{"compound": "gaseous WF5(NiPr2)⁻", "system": "doublet, anion of: (diisopropylamido)pentafluorotungsten", "method": "ωB97X-D3(BJ)", "maximum F–W–N valence angle [deg]": 177}